Computed values

r²SCAN run on AsIn₆Sb₅ [Pmm2, orthorhombic] (remark: doubtful: two programs disagree under PBEsol) finished: density = 5.570 g cm⁻³
r²SCAN run on B2 W₀.₅Mo₀.₅, -1% biaxial strain in the (001) plane finished: density = 14.87 g cm⁻³, average nearest-neighbor distance = 2.728 Å, minimum first-shell coordination distance d_min of W = 2.728 Å, distance from W to its farthest first-shell neighbor = 2.728 Å, (001) out-of-plane strain = 0.740 %
HSE run on YbI2 [Pnnm] (remark: doubtful: two programs disagree under PBEsol) finished: density = 5.732 g cm⁻³, cell length b = 7.523 Å [lab value: YbI2 (hexagonal, P-3m1): density = 5.8 g/cm³]
GGA-PBEsol run on Fe5Sn [Cmmm] finished: density = 8.870 g cm⁻³, average nearest-neighbor distance = 2.449 Å, lattice constant a = 3.048 Å, cell length b = 12.03 Å, cell length c = 4.066 Å, ⟨dNN⟩ (Sn site, 8-fold coordination) = 2.581 Å